Computed values

formula, space group, case, theory, remark, result
MoSeTe, P63mc, "2D form, 2 monolayers", HSE06@PBE, -, calculated band gap 1.21 eV
3R-MoSSe, R3m, "sheet, 3 layers", LDA, doubtful, IP 4.00 eV